crystal & space group & functional & n$_{∞}$ & high-frequency dielectric constant & n(589 nm) & long-wavelength birefringence & optical birefringence at 589 nm & direct optical absorption onset E$_{onset}$ at 1 μm⁻¹ [eV] \\
\hline
SrAuScTe$_{3}$ & Pnma & r2SCAN+rVV10 shifted to the HSE06 gap & 3.18 & 10.1 & 4.01 & 0.104 & 0.473 & 1.17 \\